First-principles data

Task: estimate the DD-RSH-CAM result for a Ru(Ge) center in α-GeTe.
Answer: Ru–Te nearest-neighbour bond length for charge 0 2.67 angstrom, displacement of Ru from the lattice site in charge state 0 0.25 angstrom, Ru–Ge nearest-neighbour bond length for charge -3 2.44 angstrom and displacement of Ru from the lattice site in charge state -3 3.04 angstrom